DFT results

[r²SCAN, against HSE06's band edges] ZrO2 (zirconium dioxide) (space group Pca21, #29), Ga interstitial defect: donor level below the CBM = 1.13 eV, acceptor CTL w.r.t. VBM = 4.37 eV, depth ΔE of the deepest defect level from the closer of E_c and E_v = 1.80 eV
[r²SCAN, against HSE06's band edges] BiCuOS (bismuth copper oxysulfide) (space group P4/nmm, #129), Ni at the Cu position: donor level below the CBM = 0.47 eV, depth ΔE of the deepest defect level from the closer of E_c and E_v = 0.47 eV, dopant acceptor ionization energy E_A − E_V = 0.98 eV
[r²SCAN, against HSE06's band edges] MgZrO3 (magnesium zirconate) (space group R3c, #161), Kr interstitial defect: donor level below the CBM = 3.98 eV, acceptor CTL w.r.t. VBM = 5.92 eV, depth ΔE of the deepest defect level from the closer of E_c and E_v = 2.48 eV
[r²SCAN+rVV10, against HSE06's band edges] Hg2SiS4 (space group I-4), P on S's site: donor level below the CBM = 1.23 eV, acceptor CTL w.r.t. VBM = 1.01 eV, depth ΔE of the deepest defect level from the closer of E_c and E_v = 1.01 eV, acceptor PL peak energy = 0.77 eV, defect capture barrier E_b (classical) = 0.26 eV
[r²SCAN, against HSE06's band edges] Al2Si2O7 (space group C2/c, #15), Ni interstitial defect: donor level below the CBM = 2.42 eV, depth ΔE of the deepest defect level from the closer of E_c and E_v = 2.42 eV
[r²SCAN, against HSE06's band edges] Al7BN8 (space group Cm, #8), Se interstitial defect: donor level below the CBM = 3.35 eV, acceptor CTL w.r.t. VBM = 2.73 eV, depth ΔE of the deepest defect level from the closer of E_c and E_v = 2.36 eV
[a hydrogen-like model (on r²SCAN's band mass)] CaBa2O3 (space group P-3m1, #164), Al interstitial defect (remark: a hydrogen-like estimate): donor level below the CBM = 0.01 eV, depth ΔE of the deepest defect level from the closer of E_c and E_v = 0.05 eV
[r²SCAN, against HSE06's band edges] Mg2GeSiN4 (space group Pmn21, #31), Co at the Si position: donor level below the CBM = 2.83 eV, acceptor CTL w.r.t. VBM = 1.74 eV, depth ΔE of the deepest defect level from the closer of E_c and E_v = 1.74 eV
[a hydrogen-like model (on r²SCAN's band mass)] orthorhombic calcium titanium oxide, Mg interstitial defect (remark: a hydrogen-like estimate): donor level below the CBM = 0.00 eV, depth ΔE of the deepest defect level from the closer of E_c and E_v = 0.00 eV
[a hydrogen-like model (on r²SCAN's band mass)] AlGaSbAs (space group R3m, #160), Na interstitial defect (remark: a hydrogen-like estimate): donor level below the CBM = 0.01 eV, depth ΔE of the deepest defect level from the closer of E_c and E_v = 0.01 eV
[a hydrogen-like model (on r²SCAN's band mass)] bixbyite In2O3 (space group Ia-3), interstitial H (remark: a hydrogen-like estimate): donor level below the CBM = 0.03 eV, depth ΔE of the deepest defect level from the closer of E_c and E_v = 0.03 eV
[r²SCAN, against HSE06's band edges] monoclinic fergusonite lutetium niobate, vanadium at the Nb position: donor level below the CBM = 4.58 eV, acceptor CTL w.r.t. VBM = 3.59 eV, depth ΔE of the deepest defect level from the closer of E_c and E_v = 1.64 eV, defect emission peak energy = 2.57 eV, defect capture barrier E_b (classical) = 1.63 eV
[r²SCAN, against HSE06's band edges] Zn3TeS2 (space group Cc, #9), Cl at the S position: donor level below the CBM = 0.33 eV, acceptor CTL w.r.t. VBM = 2.25 eV, depth ΔE of the deepest defect level from the closer of E_c and E_v = 0.33 eV
[r²SCAN, against HSE06's band edges] tetragonal lanthanum vanadate, Co at the vanadium position: donor level below the CBM = 3.33 eV, defect emission peak energy = 1.45 eV, defect capture barrier E_b (classical) = 0.45 eV
[r²SCAN, against HSE06's band edges] AlCa3Na3P4 (space group P63mc, #186), Pd at the Al position: donor level below the CBM = 1.47 eV, acceptor CTL w.r.t. VBM = 0.97 eV, depth ΔE of the deepest defect level from the closer of E_c and E_v = 0.94 eV
[r²SCAN, against HSE06's band edges] wurtzite cadmium telluride, Cl interstitial defect: donor level below the CBM = 1.07 eV, acceptor CTL w.r.t. VBM = 0.48 eV, depth ΔE of the deepest defect level from the closer of E_c and E_v = 0.48 eV
[r²SCAN, against HSE06's band edges] InB3O6 (space group C2, #5), Cu interstitial defect: donor level below the CBM = 1.54 eV, depth ΔE of the deepest defect level from the closer of E_c and E_v = 1.68 eV
[r²SCAN, against HSE06's band edges] B4C (boron carbide) (space group Cm, #8), H interstitial defect: donor level below the CBM = 1.45 eV, depth ΔE of the deepest defect level from the closer of E_c and E_v = 1.45 eV, acceptor CTL w.r.t. VBM = 2.35 eV, formation energy of H_i⁺ at the VBM = 0.52 eV
[r²SCAN, against HSE06's band edges] GaGeO3 (space group P-31m), Ti on Ge's site: donor level below the CBM = 2.42 eV, depth ΔE of the deepest defect level from the closer of E_c and E_v = 1.51 eV
[r²SCAN, against HSE06's band edges] Bi2Si2O7 (space group C2/m), interstitial Cl: donor level below the CBM = 2.24 eV, acceptor CTL w.r.t. VBM = 1.24 eV, depth ΔE of the deepest defect level from the closer of E_c and E_v = 1.24 eV
[a hydrogen-like model (on r²SCAN+rVV10's band mass)] ordered Mg0.2Hg0.8Se (space group I-4m2, #119), Zn interstitial defect (remark: a hydrogen-like estimate): donor level below the CBM = 0.00 eV, depth ΔE of the deepest defect level from the closer of E_c and E_v = 0.01 eV
[r²SCAN+rVV10, against HSE06's band edges] AlInCu2Te4 (space group I-4, #82), Mn at the Cu position: donor level below the CBM = 0.16 eV, depth ΔE of the deepest defect level from the closer of E_c and E_v = 0.16 eV, defect emission peak energy = 1.31 eV, defect capture barrier E_b (classical) = 5.24 eV
[r²SCAN+rVV10, against HSE06's band edges] Mg2HgTe3 (space group Cc), interstitial K: donor level below the CBM = 0.62 eV, acceptor CTL w.r.t. VBM = 1.48 eV, depth ΔE of the deepest defect level from the closer of E_c and E_v = 0.62 eV
[r²SCAN, against HSE06's band edges] gamma-tellurium dioxide (space group P212121, #19), Na interstitial defect: donor level below the CBM = 1.04 eV, acceptor CTL w.r.t. VBM = 3.21 eV, depth ΔE of the deepest defect level from the closer of E_c and E_v = 1.04 eV